Computed values

- RuCuAl₄ [No. 97], -0.5% [110] uniaxial strain: PBE theoretical VBM–CBM gap 0.00 eV
- NbSbBr [No. 160], using the NbSbCl cell parameters: PBE+D3(BJ) theoretical VBM–CBM gap 0.00 eV
- CdCl2-type nickelous chloride, -1.5% (0001) biaxial strain: LDA+U theoretical VBM–CBM gap 2.96 eV [experiment: unstrained NiCl2 (R-3m): band gap 4.7 eV]
- SnZnSe₂ [No. 156]: PBE theoretical VBM–CBM gap 0.32 eV